With rev-vdW-DF2, we obtain for P in-diffusion at Si-terminated C54 TiSi2(111) (axes a < b < c, 1.5 P atoms/nm², from its most stable site up to 2.15 Å deep to that 2.15 to 4.3 Å deep) (remark: not checked against measurements; the clean surface is partly reconstructed; a host atom moved far off its site; metastable, as a structure with a displaced host atom lies over 1 eV lower; the saddle leads to a state with a displaced host atom; not the effective barrier, as the route passes a lower minimum that would trap the atom) an energy of the saddle point relative to the starting site, without zero-point energy of 1.18 eV.